Simulation summary

c-BN, complex of an oxygen substitutional on nitrogen and a silicon substitutional on boron, charge +1, spin 1/2, about Cs symmetry, nucleus: B with 4 N at 1.56 to 1.58 Å, 2.44 Å from the atom with the most spin by r2SCAN on HSE06 geometries (remark: this charge is never the stable one; in a test radical the isotropic part was over 25% off the all-electron value) → ¹¹B Fermi contact term A_iso 5.09 MHz, dipolar hyperfine coupling T of ¹¹B (A∥ = a_iso + 2T) 0.46 MHz